Relaxed structures from a DFT study of Al(NMe2)3 adsorbed on bare monoclinic ZrO2(-111)

They can include metastable forms and reference structures, such as a clean host or a free molecule. Learned potentials proposed many of the starting structures, and made any amorphous part.

A slab (AlC6H18N3O72Zr36), relaxed in r2SCAN+rVV10 with the first 36 atoms held:
136
Lattice="11.9703 0 0 -4.9808 11.1149 0 0 0 33" pbc="T T F"
O 8.003 3.232 5
O 2.352 6.937 5
O -3.298 10.642 5
O 10.682 0.442 5.446
O 5.032 4.147 5.446
O -0.619 7.852 5.446
O 4.436 0.532 5.537
O -1.214 4.237 5.537
O 5.106 7.942 5.537
O 8.232 0.659 5.926
Zr 9.528 2.347 5.899
O 2.582 4.364 5.926
Zr 3.877 6.052 5.899
O -3.069 8.069 5.926
Zr -1.773 9.757 5.899
O 1.8 2.027 6.142
O 8.12 5.732 6.142
O 2.47 9.437 6.142
Zr 3.832 2.599 6.155
Zr -1.819 6.304 6.155
Zr 4.501 10.009 6.155
Zr 6.307 0.128 6.431
Zr 0.589 0.353 6.428
Zr 0.657 3.833 6.431
Zr 6.909 4.058 6.428
Zr 6.976 7.538 6.431
Zr 1.258 7.763 6.428
O 5.876 2.143 6.948
O 0.226 5.848 6.948
O 6.546 9.553 6.948
O -0.562 2.257 7.149
O 5.758 5.962 7.149
O 0.108 9.667 7.149
O 8.593 3.098 7.498
O 2.943 6.803 7.498
O -2.708 10.508 7.498
O 3.778 2.951 8.136
O -1.881 6.666 8.14
O 4.447 10.363 8.139
O 6.693 0.216 8.515
O 1.04 3.919 8.509
O 7.371 7.625 8.517
O 0.239 0.297 8.737
O 6.564 4.008 8.737
O 0.913 7.722 8.742
Zr 5.547 2.07 9.048
Zr 6.216 9.471 9.047
Zr -0.126 5.79 9.069
O 4.25 0.477 9.215
O -1.404 4.173 9.198
O 4.926 7.88 9.197
Zr -0.276 2.294 9.279
Zr 6.053 6 9.29
Zr 0.384 9.71 9.326
Zr 8.619 3.607 9.518
Zr 2.971 7.303 9.497
Zr -2.683 11.02 9.507
O 9.739 1.718 9.602
O 4.097 5.425 9.596
O -1.569 9.147 9.614
Zr 8.455 0.132 9.749
Zr 2.797 3.835 9.74
Zr -2.821 7.518 9.792
O 1.774 1.894 10.055
O 8.096 5.59 10.084
O 2.464 9.296 10.062
O 7.295 1.976 10.3
O 1.659 5.688 10.276
O -3.999 9.39 10.306
O 4.57 2.945 10.667
O -1.094 6.643 10.674
O 5.23 10.339 10.672
O -0.262 2.799 11.301
O 6.065 6.506 11.317
O 0.435 10.198 11.345
O 3.268 7.356 11.643
O 8.897 3.627 11.658
O -2.398 11.099 11.675
O 2.455 3.767 11.83
O 8.107 0.04 11.854
O -3.201 7.443 11.901
Zr 2.14 9.195 12.274
Zr 1.408 1.862 12.353
Zr 7.675 2.05 12.378
Zr 7.763 5.536 12.382
Zr 2.017 5.766 12.351
Zr -3.635 9.481 12.355
O 0.206 0.173 12.626
Zr 4.509 3.332 12.637
O 0.906 7.561 12.564
O 6.539 3.858 12.662
Zr 5.171 10.711 12.651
O 0.109 5.218 12.846
Zr -1.144 7.024 12.785
O 5.761 1.505 12.938
Zr -1.199 3.561 12.898
Zr 5.143 7.251 12.917
O 6.432 8.951 12.931
Zr -0.624 11.043 12.944
O -1.739 9.097 13.158
O 9.537 1.645 13.277
O 3.29 1.817 13.329
O 3.902 5.365 13.26
O 3.967 9.152 13.349
O -2.351 5.408 13.384
O 0.322 2.661 13.805
O 6.658 6.355 13.817
O 1.016 9.901 13.849
N -0.594 7.448 15.077
H -2.986 9.968 15.114
H 1.334 6.568 15.164
N -1.028 10.754 15.241
H -2.668 7.863 15.307
Al 0.171 9.23 15.251
H 2.072 0.607 15.412
H -0.007 5.434 15.436
C 0.347 6.452 15.625
H 2.826 10.24 15.648
C -2.437 10.757 15.633
H 5.668 0.805 15.688
H 4.124 1.679 15.794
H -2.189 6.251 15.816
C -1.876 7.298 15.801
C 4.623 0.724 15.99
H 0.493 6.576 16.702
N 1.292 9.241 16.669
C 2.552 9.947 16.663
H -2.558 10.571 16.709
H -1.812 7.645 16.841
H 4.598 0.534 17.07
H 3.371 9.323 17.057
H 2.524 10.859 17.287
H -0.048 8.358 18.032
C 0.929 8.849 18.008
H 1.657 8.15 18.452
H 0.869 9.714 18.692
